First-principles data

compound  symmetry  system  theory  remark  result
LaYNb2O8  C2  -  vdW-DF-cx  doubtful: it includes the strain energy of another functional's geometry  energy of formation -3.36 eV/atom
Hf2S3Se  Cm  two-dimensional (2D) nanosheet, N = 3 layers  PBEsol+D3(BJ)  -  electron affinity 5.29 eV